compound  space group  case  measured  theory  remark  ionization potential [eV]
Al2PSb  R3m  (11-20) surface, 4.1 Å film  -  HSE06  -  6.01
rhombohedral B2NP  R3m  (11-20) surface, 7.3 Å film  -  PBEsol  -  5.06
rhombohedral InO3Sc  R-3  (0001) surface, 19.1 Å film  -  LDA  -  6.47
alpha-OSn  -  ultrathin sheet, 5 layers  OSn (P4/nmm): ionisation energy 4.65 eV (film, p-type, measured in air, photoelectron spectroscopy in air)  LDA  -  4.48
fergusonite LaNbO4  C2/c  (010) surface, 11.4 Å film  -  PBEsol  -  6.88
chalcopyrite AgAlS2  -  (110) surface, 6.0 Å film  -  HSE06  -  6.80
Mo2S3Se  C2/m  sheet, 1 layer  -  LDA  doubtful  5.63
H2MnO2  -  neutral O vacancy in a sheet, 35-atom cell  -  HSE06  not the ground state; doubtful  3.02
HgZnSeTe  R3m  (11-20) surface, 4.2 Å film  -  LDA  -  5.57
rhombohedral ordered ZnS0.5Te0.5  R3m  (11-20) surface, 4.0 Å film  -  WC  -  5.72
trigonal ordered Cs0.5K0.5Br  P-3m1  (11-20) surface, 4.7 Å film  -  HSE06@PBE  -  7.01
trigonal CGa2O  P3m1  (11-20) surface, 6.6 Å film  -  PBE+D3  -  5.14
monoclinic STeW  C2/m  ultrathin sheet, 2 layers  -  PBE+D3(BJ)  -  4.62
Be3ZnSTeSe2  Cm  (010) surface, 11.4 Å film  -  PBEsol  -  5.87
rhombohedral MgO2  R-3m  (11-20) surface, 7.9 Å film  -  r2SCAN  -  4.74
In2AlAs2Sb  P3m1  (11-20) surface, 4.3 Å film  -  HSE06  -  5.58